Within DFT (LDA), C22H12N2O2S in P-1, No. 2 (under 1.5 GPa) (remark: doubtful) is found to have a harmonic average of the effective mass of holes over crystal directions of 5.295 mₑ.
LaY3Ge2Mo2O16 in C2, No. 5 (under biaxial strain of +3% in the (010) plane) was studied in DFT-PBEsol, where its strain energy Es equals 18.56 meV per atom and its average of the two in-plane principal stresses (tension taken as positive) equals 7.782 GPa.
Within EAM (force field), ZrCuAl in Imma, No. 74 (ε_[010] = +1.5%, uniaxial) is found to have a volume of 16.5 Å³ per atom.
As measured, SeO2 (P42/mbc) at ambient pressure has a refractive index of 1.76 (at 589 nm). Within rev-vdW-DF2, SeO2 in P42/mbc, No. 135 (under 3 GPa) is found to have a lowest photon energy hν with α ≥ 10 μm⁻¹ of 3.718 eV, a reflectance at 589 nm of 17.48 %, an index of refraction at 589 nm of 2.437, an extinction coefficient k at 589 nm of 0.000, an index of refraction at 193 nm of 1.718 and an extinction coefficient k at 193 nm of 1.590.